cubic CsPt<sub>2</sub> in Fd-3m
functional: DFT (PBE)
magnetic moment per atom: 0.00 μB/atom

Li2LuYO4 in P21
functional: hybrid DFT (HSE06)
magnetic moment per atom: 0.00 μB/atom

tetragonal ZrMoCo<sub>4</sub>Ga<sub>2</sub> in P4/mmm
functional: DFT (r2SCAN)
magnetic moment per atom: 0.50 μB/atom

tetragonal NaMnO<sub>2</sub> in I4<sub>1</sub>/amd
functional: hybrid DFT (HSE06)
magnetic moment per atom: 0.00 μB/atom

cubic Ba<sub>2</sub>SrWO<sub>6</sub> in Fm-3m
functional: DFT (r2SCAN)
magnetic moment per atom: 0.00 μB/atom

rhombohedral Li<sub>3</sub>BO<sub>3</sub> in R3m
functional: PBE0
magnetic moment per atom: 0.00 μB/atom

Tl2PdI4Cl2 in Pc
functional: r²SCAN+rVV10
magnetic moment per atom: 0.00 μB/atom

Co2Cr9S16 in R3m
functional: DFT (r2SCAN)
magnetic moment per atom: 0.74 μB/atom

tetragonal ThMnCoSi<sub>2</sub> in I4/mmm
functional: DFT (r2SCAN)
magnetic moment per atom: 0.00 μB/atom

rhombohedral LuNb<sub>3</sub>O<sub>6</sub> in R-3
functional: DFT (r2SCAN)
magnetic moment per atom: 0.00 μB/atom

rhombohedral ordered Cs<sub>0.5</sub>Rb<sub>0.5</sub>Cl in R-3m
functional: r²SCAN+rVV10
magnetic moment per atom: 0.00 μB/atom

trigonal Sr<sub>2</sub>NBr in P-3m1
functional: r²SCAN+rVV10
magnetic moment per atom: 0.00 μB/atom

KInF4 in Cmcm
functional: DFT (r2SCAN)
magnetic moment per atom: 0.00 μB/atom

monoclinic C<sub>2</sub>H<sub>6</sub>SBr<sub>2</sub> in P2<sub>1</sub>/m
functional: r²SCAN+D4
magnetic moment per atom: 0.00 μB/atom

orthorhombic ordered ZrMnIn<sub>0.5</sub>Al<sub>0.5</sub> in Cmcm
functional: DFT (r2SCAN)
magnetic moment per atom: 0.00 μB/atom

PaOBr3 in C2/m
functional: r²SCAN+rVV10
magnetic moment per atom: 0.00 μB/atom

tetragonal Mn<sub>2</sub>CoH<sub>4</sub>Cl in I4mm
functional: r²SCAN+rVV10
magnetic moment per atom: 0.00 μB/atom

KVWBr6 in P312
functional: r²SCAN+U
remark: the magnetic order is undecided
magnetic moment per atom: 0.67 μB/atom

hexagonal GdIrIn in P-62m
functional: DFT (r2SCAN)
magnetic moment per atom: 0.00 μB/atom

CsCl in Amm2
functional: r²SCAN+rVV10
magnetic moment per atom: 0.00 μB/atom

Bi2Hg3S2Cl8 in C2/m
functional: r²SCAN+rVV10
magnetic moment per atom: 0.00 μB/atom

orthorhombic Li<sub>2</sub>CoSi<sub>2</sub>N<sub>5</sub> in Cmc2<sub>1</sub>
functional: DFT (r2SCAN)
magnetic moment per atom: 0.00 μB/atom

AgRuO3 in R-3c
functional: r²SCAN+rVV10
magnetic moment per atom: 0.00 μB/atom

rock-salt HfN in Fm-3m
functional: DFT (PBE)
magnetic moment per atom: 0.00 μB/atom

Nb4RuP in I422
functional: DFT (r2SCAN)
magnetic moment per atom: 0.00 μB/atom

tetragonal BaF<sub>2</sub> in P4/nmm
functional: DFT (PBE)
magnetic moment per atom: 0.00 μB/atom

tetragonal double perovskite Sr2CdWO6
functional: DFT (r2SCAN)
magnetic moment per atom: 0.00 μB/atom

monoclinic YAuCl<sub>6</sub> in C2
functional: r²SCAN+rVV10
magnetic moment per atom: 0.00 μB/atom

Ag2CuNbSe4 in I222
functional: DFT (r2SCAN)
magnetic moment per atom: 0.00 μB/atom

cubic Li<sub>3</sub>NbSe<sub>4</sub> in P-43m
functional: hybrid DFT (HSE06)
magnetic moment per atom: 0.00 μB/atom

rhombohedral Ir<sub>2</sub>Sn<sub>3</sub>Bi<sub>3</sub> in R-3
functional: DFT (r2SCAN)
magnetic moment per atom: 0.00 μB/atom

tetragonal Al<sub>3</sub>BP<sub>4</sub>O<sub>16</sub> in I-4
functional: DFT (r2SCAN)
magnetic moment per atom: 0.00 μB/atom